Calculated properties

At the RPBE on r2SCAN geometries level, one impact of a neutral 25 eV H atom on pristine molybdenum (110) surface (incident along the normal, on a line that passes 0.87 Å from Mo at the top and 0.84 Å from Mo 2.1 Å below the top, slab at 0 K, at the moment of the greatest force on the projectile) (remark: not checked against measurements; one trajectory, not a mean; leaves out the loss to the electrons, which may be larger) shows a potential energy relative to the slab at rest and the projectile at infinity of 22.35 eV. According to B3LYP-D4/C-PCM, the third intermediate in the aqueous cleavage of the Si-O bond of SiF3-OSiH3 (a cluster model of SiO2) by H2O2 (keeping its O-O bond) (3 further explicit waters, etchant at 1 mol/L, associative path; at this point: adduct) has a d(Si–O) for the bond to the leaving group of 1.869 Å. According to r2SCAN + harmonic transition-state theory, Ar_{i} migration in TaN (P-6m2) (at rest Ar takes a site of N and pushes that atom out, in the fastest direction, along [001]) (remark: not checked against measurements; the small cell strains the interstitial, raising its energy; a lower, broken-up form of the interstitial isn't counted; the small cell strains the saddle, raising its energy; a lower path may have been missed; most of the impurity would be trapped at vacancies, so a measured diffusivity would be lower; reaching this path from the most stable site may cost more) has a common logarithm of the diffusion constant in m² s⁻¹ at 100 °C of -43.8, a common logarithm of the diffusion constant in m² s⁻¹ at 400 °C of -27.4, a common logarithm of the diffusion constant in m² s⁻¹ at 800 °C of -19.8, an effective activation energy of diffusivity, −kB d(ln D)/d(1/T), at 400 °C of 2.72 eV and a log₁₀[D₀/(m² s⁻¹)] at 400 °C of -7.0. At the HSE06 level, a complex of interstitial H and Al-site Hf in theta-Al2O3 (charge -1, spin 1/2, on the Al site with 6 O at a mean 1.93 Å, about Cs symmetry, nucleus: O with 3 Al at 1.77 to 1.82 Å, 3.48 Å from the atom with the most spin) shows a spin-up minus spin-down p occupation in the atom's PAW sphere of 0.035 electrons. At the transition-state theory on rev-vdW-DF2//r2SCAN+rVV10 level, the reaction P(SiH3)3(g) → P(SiH3)2* + SiH3* (dissociative adsorption) at the two atoms of one dimer (bare Si and bare Si) on otherwise Cl-covered Si(001)-2×1 (2.36 nm² cell) (remark: r2SCAN+rVV10 missed its lab check on barriers) shows a lg(k/s⁻¹) for passage over the barrier from the adsorbed state at 1000 °C of 11.2. According to RPBE//rev-vdW-DF2, the surface reaction CCC_ads → C2_ads + C_ads at the Al/Ru-terminated (110) surface of RuAl (remark: not checked against measurements) has a ΔEr (each adsorbed species calculated separately) of -0.20 eV. According to B2GP-PLYP-D3(BJ)//ωB97X-D3(BJ), gaseous VCl3(OSiMe3) (name: trichloro(trimethylsiloxo)vanadium) (remark: not checked against measurements) has a VIE of 7.73 eV, an adiabatic IP of 7.49 eV, a vertical electron affinity of 2.40 eV, an adiabatic electron affinity (AEA) of 3.13 eV and a vertical detachment energy of the anion of 3.64 eV. According to r2SCAN, an O atom (bonded to 3 In; 3.34 Å from the defect) at an O vacancy holding two H (charge 0; as two H on metals; the missing O was bonded to 2 In and 2 Zn; nearest metals In at 2.1 Å, Zn at 2.2 Å, Zn at 2.4 Å, In at 2.8 Å and Zn at 3.0 Å) in amorphous In-Zn oxide (In:Zn = 1:2) (remark: such values missed their lab check; a learned potential made the glass; includes a lasting rearrangement of the glass) has a ¹⁷O NMR quadrupolar coupling parameter C_Q of 5.17 MHz and an EFG asymmetry parameter η of 0.85.